AgGaSi2P4 [I-42m] / r2SCAN+rVV10 / magnetic moment 0.0 μB per atom
HgZn4Si5As10 [C2] / r2SCANh (remark: without LO-TO splitting) / highest zone-center phonon 414 cm⁻¹
TbReCo [#156], (0001) surface plane / r²SCAN / surface energy 1.8 J/m²
LaNiSbO6 [#149] / r²SCAN / calculated least direct gap 1.69 eV
barium zincate [#61], (001) surface plane / r2SCAN+rVV10 / ionization energy 3.8 eV
MnPt3O8 [#26] / r²SCAN (remark: without scattering by spins) / lattice thermal conductivity along a at 300 K by the Boltzmann equation in r2SCAN 77.15 W/(m K) / lattice thermal conductivity along b at 300 K by the Boltzmann equation in r2SCAN 26.95 W/(m K) / lattice thermal conductivity along c at 300 K by the Boltzmann equation in r2SCAN 35.72 W/(m K) / mean lattice thermal conductivity with one isotope of each element at 300 K by the Boltzmann equation in r2SCAN 47.49 W/(m K) / lattice thermal conductivity in its best direction at 300 K by the Boltzmann equation in r2SCAN 77.15 W/(m K)
WAsS [R-3m] / HSE06 / calculated least direct gap 1.34 eV / calculated band gap with spin-orbit coupling 0.68 eV
ScTi2Ru3 [P-3m1] / r²SCAN / formation energy -0.8 eV per atom
Y3SbO3 [#62] / r²SCAN / volume 19 Å³ per atom
Gd3RuON4 [#140] / a learned potential, on a structure that the potential relaxed and DFT didn't / volume by a learned potential, on a structure that it relaxed and DFT didn't 13.17 Å³ per atom / formation energy by a learned potential, on a structure that it relaxed and DFT didn't -1.326 eV per atom / energy above rivals by a learned potential, on a structure that it relaxed and DFT didn't 315 meV per atom
Sc2Cd2O [#129] / r2SCAN+rVV10 / frequency of ⁴⁵Sc's highest NQR line 2.42 MHz
CoZnIn2 [#136], (101) surface plane, no spin / r²SCAN / surface energy 1.2 J/m²
Li2Cd3GeTe3Se2S [#1] / r2SCAN+rVV10 / formation energy -0.7 eV per atom
TlIn3Te3 [#58] / r2SCAN+rVV10 / calculated band gap 0.6 eV
CuGaCOCl4 [#2] / r2SCAN+D4 / density 2.71 g/cm³ / energy above competing phases 72 meV/atom
ScHfAu4 [#123] / Meep, on r2SCAN / wire-grid extinction ratio at 248 nm 39.0 dB / wire-grid transmittance at 248 nm 42 %
Rb5Na2Er3(IO3)F15 [P3m1] / HSE06 (remark: 4f levels left out) / calculated band gap 6.4 eV
WRh2 [#62] / r²SCAN / formation energy -0.3 eV per atom
YMg4Zr4 [#139] / r²SCAN / formation energy 0.0 eV per atom
TiNbN2 [#194], (10-13) surface plane / PBEsol / surface energy 2.1 J/m²
BaBe2S3 [#63] / HSE06 / calculated band gap 3.9 eV
La2YInTe6 [Cmc21] / a learned potential, on a structure that the potential relaxed and DFT didn't / volume by a learned potential, on a structure that it relaxed and DFT didn't 34.64 Å³ per atom / formation energy by a learned potential, on a structure that it relaxed and DFT didn't -1.399 eV per atom / energy above rivals by a learned potential, on a structure that it relaxed and DFT didn't 49 meV per atom
AgAlGe2P4 [#82] / HSE06+D3 / formation energy -0.2 eV per atom
rhenium disilicide [#180], no spin / r²SCAN / formation energy -0.1 eV per atom; vs experiment: ReSi2 (tetragonal, I4/mmm): formation enthalpy -0.312 eV/atom (298 K, uncertainty 31.4 kJ/mol)
YThB5 [Pc] / r²SCAN / volume 13 Å³ per atom
K4Ag2InAlAs4 [#12] / r2SCAN+rVV10 / density 4.39 g/cm³ / cohesive energy 2.91 eV/atom
Be2Si2C3 [R3m] / HSE06 / magnetic moment 0.0 μB per atom
Nb8V2Tc4O7 [P4/mmm] / r²SCAN / density 8.18 g/cm³ / energy above competing phases 124 meV/atom / cohesive energy 6.55 eV/atom / states at Fermi level 0.50 per eV per atom
ZnAl2SnAs4 [#82], carriers: electrons / full matrix elements in PBEsol, on HSE06's bands / electron mobility from full matrix elements 1700 cm²/(V s)
Ca3Pb2Si3O11 [#143], (11-20) surface plane / r²SCAN (remark: may be polar) / surface energy 0.9 J/m²
VB3 [#166] / r²SCAN / formation energy -0.4 eV per atom
HfSnSe4 [#13] / r2SCAN+rVV10 / volume 26 Å³ per atom